First-principles data

Q: What does r2SCAN on HSE06 geometries give for the Fe–Al complex (Fe_Ga–Al_Ga) in hexagonal GaN (charge 0, spin 5/2, about C1 symmetry, nucleus: Fe with 4 N at 1.96 to 1.97 Å, part of the defect and with the most spin)?
A: The atomic spin population (Voronoi partitioning) is 3.995 electrons.